compound, case, method, remark, transition-state energy referenced to the reactants at infinite separation [eV], activation energy from the adsorbed state [eV], E(adsorbed products) − E(separated reactants) [eV]
a-SiO2 (4.1 OH/nm²), "reaction [C3H8Si]H* + RuO4 → [C3H8Si]ORuO2(OH)* at a full inhibitor layer of (dimethylamino)trimethylsilane (bound by SiMe3(NMe2) + H* → SiC3H9* + C2H7N; 2.8 per nm²), less one molecule per cell,, supercell area of 1.45 nm²", r²SCAN+rVV10, not checked against measurements; one patch of a glass that a learned potential made; the slab has a lower form, 0.86, 1.35, -0.77